crystal, functional, remark, result
Ti₂N on top of c-BN(001), r²SCAN with HSE06 band edges, this method failed its lab check, electron barrier 3.43 eV; hole barrier 2.35 eV
GeAsSe(001)/AgYTe₂(001), r²SCAN+rVV10 with HSE06 band edges, -, valence offset (film less substrate) -1.06 eV; conduction offset (film less substrate) -0.22 eV
"GaAs₁₋ₓPₓ (x = 0.3125)/GaAs heterojunction, pseudomorphic on GaAs(110)", HSE06 + spin-orbit coupling, -, electron barrier from the first layer into the second -0.101 eV; hole barrier from the first layer into the second -0.099 eV; calculated first layer's gap 1.505 eV; calculated second layer's gap 1.304 eV
R-3m CuCrO2(1-102) on P63/mmc AgAlO2(10-10), r²SCAN+rVV10, -, work of separation 1.51 J/m²; shortest distance across 1.97 Å; interface dipole 0.34 eV